| formula | case | theory | remark | highest phonon wavenumber at q = 0 (without LO–TO splitting) [cm-1] |
|---|---|---|---|---|
| HfS2 | sheet | PBEsol | without LO-TO splitting | 324 |